With r2SCAN+rVV10, we obtain for MgRuPb2O6 (C2/m) a N(E) within ~0.4 eV of E$_{F}$ of 0.229 states/eV per atom, a spin polarization ratio near the Fermi energy of 69.05 % and a max. atomic spin moment m$_{s}$ of 1.328 μ_B.
With DFT (PBEsol), we obtain for rhombohedral Ru$_{6}$NiAl$_{7}$ (#148) a N(E) within ~0.4 eV of E$_{F}$ of 0.692 states/eV per atom.
Calculations on the point defect $\mathrm{As_{Fe}}$ in cubic BaFeO$_{3}$ (#221) (1/7 substitution) with DFT (PBEsol) yield a N(E) within ~0.4 eV of E$_{F}$ of 0.238 states/eV per atom, a spin polarization ratio near the Fermi energy of -23.07 % and a total spin moment m$_{s}$ of the cell of 21.73 μ_B.
Calculations on a neutral Ta-on-Al antisite (next to 8 Al, 1 Nb, 1 Ta and 2 W) in TaNbWAl9 (Fmm2) (36-atom cell) with r2SCAN+SOC yield a N(E) within ~0.4 eV of E$_{F}$ of 0.261 states/eV per atom.
Calculations on a neutral Sr-on-Pt antisite (site 1 of 3) in Sr2Pt4Zn3In (P-4m2) (30-atom cell) with OFR2 yield a N(E) within ~0.4 eV of E$_{F}$ of 0.413 states/eV per atom.
Calculations on O substituting for C in MgFe3C (R-3m) (1 in 7) with DFT (PBEsol) yield a N(E) within ~0.4 eV of E$_{F}$ of 0.905 states/eV per atom, a spin polarization ratio near the Fermi energy of -38.28 %, a total spin moment m$_{s}$ of the cell of 29.48 μ_B and a max. atomic spin moment m$_{s}$ of 1.492 μ_B.
With r2SCAN meta-GGA, we obtain for Ti$_{2}$TlC MAX phase a N(E) within ~0.4 eV of E$_{F}$ of 0.349 states/eV per atom.
With r2SCAN meta-GGA, we obtain for the point defect $\mathrm{Pt_{Al}}$ in tetragonal MnAl (manganese aluminum) (#123) (1/16 substitution) a N(E) within ~0.4 eV of E$_{F}$ of 0.510 states/eV per atom, a spin polarization ratio near the Fermi energy of -40.98 %, a total spin moment m$_{s}$ of the cell of 42.45 μ_B and a max. atomic spin moment m$_{s}$ of 2.820 μ_B.
With r2SCAN meta-GGA, we obtain for orthorhombic Sn$_{2}$SbSe$_{4}$ (#43) a N(E) within ~0.4 eV of E$_{F}$ of 0.308 states/eV per atom.
Calculations on the point defect $\mathrm{La_{Hf}}$ in monoclinic Hf$_{2}$TiSe$_{4}$Te$_{2}$ (#12) (1/6 substitution) with rev-vdW-DF2 yield a N(E) within ~0.4 eV of E$_{F}$ of 0.304 states/eV per atom.
With r2SCAN+rVV10, we obtain for the point defect $\mathrm{Cu_{Ni}}$ in monoclinic HfNbNiGe$_{2}$ (#12) (1/6 substitution) a N(E) within ~0.4 eV of E$_{F}$ of 0.448 states/eV per atom.
Calculations on the neutral point defect $\mathrm{Y_{Zn}}$ in tetragonal Y$_{3}$Zn$_{2}$Ga (#123) (24 atoms/cell) with DFT (PBEsol) yield a N(E) within ~0.4 eV of E$_{F}$ of 0.929 states/eV per atom.